| formula | system | method | remark | result |
|---|---|---|---|---|
| the reaction CH3C(CH)C(CH)CH3* → CH3C(C)C(CH)CH3* + H* on Ru(10-11) | - | harmonic transition-state theory on rev-vdW-DF2 | this method missed its lab check on barriers | log10 of the forward rate constant in s⁻¹ at 200 °C 10.9; log10 of the forward rate constant in s⁻¹ at 300 °C 11.3; log10 of the forward rate constant in s⁻¹ at 400 °C 11.6; log10 of the reverse reaction rate per site in s⁻¹ at unit coverages and 300 °C 4.6 |
| cluster of 5 Ag atoms on Mo(110) | lowest-lying isomer found, unreacted with the support | r2SCAN+rVV10 | this method missed its lab check | cluster binding energy per atom vs. separated adatoms on the surface (positive = bound) 0.17 eV; energy required to detach a single atom from the cluster onto the bare surface as an isolated adatom 0.28 eV; formation energy per metal atom (reference: bulk metal) -0.07 eV; average energy per atom needed to remove all atoms of the cluster from the surface to vacuum as free atoms 3.24 eV; energy required to break up into separate 3- and 2-atom clusters on the surface 0.42 eV |
| Ta(NMe2)5 adsorbed on TiN(111), with a full layer of NH in the places of the next N | molecular adsorption, coverage 0.68 nm⁻² | r2SCAN+rVV10 | an idealized termination | adsorbate charge state from Bader charge analysis (net charge, electron gain negative) -0.01 e; adsorbate-induced work-function shift, Δφ -0.17 eV |
| an isolated pair of neutral Sc atoms | lowest electronic state found, head-on collision, by centre-of-mass energy | scalar-relativistic LDA | not checked against measurements | minimum interatomic separation R$_{min}$ in a collision at 1 eV 1.666 Å; minimum interatomic separation R$_{min}$ in a collision at 3 eV 1.582 Å; minimum interatomic separation R$_{min}$ in a collision at 10 eV 1.418 Å; minimum interatomic separation R$_{min}$ in a collision at 30 eV 1.203 Å; minimum interatomic separation R$_{min}$ in a collision at 100 eV 0.930 Å; minimum interatomic separation R$_{min}$ in a collision at 300 eV 0.708 Å |
| the reaction SiH3Cl* → SiH3* + Cl* on Si/Ti-terminated C54-TiSi2(131) (axes a < b < c) | - | r2SCAN+rVV10//rev-vdW-DF2 | the same calculation in rev-vdW-DF2 missed its lab check; it probably has a faster way to split | E$_{a}$ from the adsorbed reactant 0.20 eV; saddle-point energy with respect to the gaseous reactant -1.41 eV |
| CH$_{2}$NH adsorbate on Si-terminated RhSi(011) with the MnP structure (lattice axes b < a < c) | - | detailed balance with unit sticking on RPBE//rev-vdW-DF2 | the same calculation in rev-vdW-DF2 missed its lab check on binding energies | log10 of the rate constant for desorption in s⁻¹ at 200 °C 10.2; log10 of the rate constant for desorption in s⁻¹ at 300 °C 11.5; log10 of the rate constant for desorption in s⁻¹ at 400 °C 12.4 |
| the gas-phase reaction Ni(dmamp)2 + HF → NiF(dmamp) + Hdmamp | dmamp: 1-dimethylamino-2-methyl-2-propoxo | ωB97M-V//PBE0-D3(BJ) | not checked against measurements; the saddle lies below the separated products; a ground state's spin is unsure; spin-contaminated; the reactants first form a complex; the products need a change of spin; the barrier from the reactants' complex may be much higher | ΔH‡ (298 K), one step, relative to separated reactants -32.1 kJ mol⁻¹; ΔG‡ (298 K, 1 bar), one step, relative to separated reactants 10 kJ mol⁻¹; ΔG‡ (500 K, 1 bar), one step, relative to separated reactants 39 kJ mol⁻¹; ΔG‡ (700 K, 1 bar), one step, relative to separated reactants 68 kJ mol⁻¹ |
| 4-atom tungsten nucleus on the clean GaN(10$\bar{1}$0) surface | lowest-lying isomer found, unreacted with the support | rev-vdW-DF2 | the same calculation in r2SCAN+rVV10 missed its lab check; rests on an intact structure that is metastable against reacting with the surface; the flat form isn't level | cluster binding energy per atom vs. separated adatoms on the surface (positive = bound) 1.09 eV; energy required to detach a single atom from the cluster onto the bare surface as an isolated adatom 1.83 eV; formation energy per metal atom (reference: bulk metal) 2.68 eV; average energy per atom needed to remove all atoms of the cluster from the surface to vacuum as free atoms 6.06 eV; energy required to break up into separate 2- and 2-atom clusters on the surface 1.88 eV |